Computed values

Crystal & Space group & Method & Result \\
\hline
ZnAlON & Pmn21 & r²SCAN & calculated energy band gap 2.7 eV \\
(001)-oriented Sc4Zr9S24 surface & #12 & r2SCAN+rVV10 & IP 6.2 eV \\
Pt4AlTe4Br3 & #164 & r2SCAN+rVV10 & calculated energy band gap 0.0 eV \\
Y4RhSn4 & #12 & r²SCAN & density 6.73 g/cm³; formation energy ΔEcp relative to the most competing phases 9 meV atom⁻¹; cohesive energy of the solid 4.76 eV/atom; total DOS at the Fermi energy 0.49 per eV per atom \\
(20-1)-oriented Ta3AlSi5 surface & #5 & PBEsol & work function Φ 4.4 eV \\
MoSiO5 & P4/n & r2SCAN+U+rVV10 & magnetization M 0.0 μB/atom \\
NbW2Se2S3Cl & R3m & the study of doping limits (r2SCAN+rVV10, against HSE06's band edges) & n-type doping limit below the CBM 1.20 eV \\
Li2LaAlO4 & #152 & HSE06 & calculated minimum direct energy gap 5.57 eV; density 4.46 g/cm³ \\